Computed values

formula & space group & system & theory & remark & result \\
\hline
orthorhombic CsH3Na2 & Immm, no. 71 & - & LDA & - & formation energy -0.3 eV per atom \\
MgCdZn2 & I4/mmm & - & WC & doubtful & average Fermi velocity 11.60 10⁵ m/s \\
MgHg2Be2S5 & Imm2 & - & GGA-PBEsol & - & hole conductivity effective mass (directional harmonic mean) 0.421 mₑ \\
orthorhombic ordered Sc0.25Ga0.25Al0.5N & Cmmm, no. 65 & +1.2% axial strain in the [100] direction & r²SCAN & - & strain energy 1.593 meV per atom; applied uniaxial stress (σ > 0 for tension) 4.662 GPa \\